Task: estimate the optB88-vdW result for InGa2AlP4 [C2/m, monoclinic] (remark: doubtful: it includes the strain energy of another functional's geometry).
Answer: formation energy per atom -0.04 eV per atom